Ni3Pd13Te2 in P4/mmm | r²SCAN | density: 10.49 g/cm3 | decomposition energy (negative if stable): 54 meV per atom | cohesive energy: 4.08 eV per atom | density of states at the Fermi energy: 0.47 per eV per atom
AlV14N15 in R3m, rhombohedral | r²SCAN | density: 6.21 g/cm3 | decomposition energy (negative if stable): 23 meV per atom | cohesive energy: 6.04 eV per atom | density of states at the Fermi energy: 0.09 per eV per atom
CuGe3 in Cmce, orthorhombic | r²SCAN | density: 6.92 g/cm3 | decomposition energy (negative if stable): 319 meV per atom | cohesive energy: 3.56 eV per atom | density of states at the Fermi energy: 0.38 per eV per atom
YNiTiS5 in P3, trigonal | r2SCAN+rVV10 | density: 3.71 g/cm3 | decomposition energy (negative if stable): 73 meV per atom | cohesive energy: 5.10 eV per atom | density of states at the Fermi energy: 0.16 per eV per atom
SiSe in P-1, triclinic | r2SCAN+rVV10 | density: 3.59 g/cm3
Ti3Pd8Zn2Sn3 in Pm-3m, cubic | r²SCAN | density: 9.62 g/cm3 | decomposition energy (negative if stable): 36 meV per atom | cohesive energy: 4.31 eV per atom | density of states at the Fermi energy: 0.37 per eV per atom
Ni14O13F2 in R-3m, rhombohedral | r2SCAN+U+rVV10 | density: 6.59 g/cm3 | decomposition energy (negative if stable): 14 meV per atom
SrTiO in P-3m1, trigonal | r²SCAN | density: 4.78 g/cm3 | decomposition energy (negative if stable): 472 meV per atom | cohesive energy: 4.64 eV per atom | density of states at the Fermi energy: 0.54 per eV per atom
Cu3O4 in Pm-3n, cubic | r2SCAN+U | density: 5.80 g/cm3 | decomposition energy (negative if stable): 256 meV per atom | density of states at the Fermi energy: 0.33 per eV per atom
Ti2TaC in P63/mmc, hexagonal | r²SCAN | density: 8.39 g/cm3 | decomposition energy (negative if stable): 97 meV per atom | cohesive energy: 6.70 eV per atom | density of states at the Fermi energy: 0.88 per eV per atom
Mg3Ga2O4 in Pm, monoclinic | r²SCAN | density: 4.58 g/cm3 | decomposition energy (negative if stable): 61 meV per atom | cohesive energy: 4.78 eV per atom | density of states at the Fermi energy: 0.06 per eV per atom
MnInSi in P21, monoclinic | r²SCAN | density: 6.19 g/cm3 | decomposition energy (negative if stable): 155 meV per atom | cohesive energy: 3.50 eV per atom | density of states at the Fermi energy: 0.41 per eV per atom